Computed values

When an O atom (bonded to 2 Ga and 1 Zn; 2.92 Å from the defect) at interstitial H (charge -1; as a hydroxyl; nearest metals Zn at 2.6 Å, In at 2.8 Å, Ga at 2.9 Å, Ga at 2.9 Å and In at 3.1 Å) in low-density a-InGaZnO4 model with ρ = 5.53 g·cm⁻³ is calculated with HSE06 on r²SCAN geometries (remark: such values missed their lab check; a learned potential made the glass; it may ionize in a larger cell; metals trap two of the electrons, and in HSE06 such forms are almost never as stable as charge +1), the ¹⁷O C_Q is -5.42 MHz.